DFT results

1. W adatom on suspended single-layer 1H-MoS2 with a single Nb_Mo substitution, transition state for permeation through the layer: r2SCAN+rVV10 (remark: the path crosses beside the opening) Hirshfeld moment of W 0.06 μB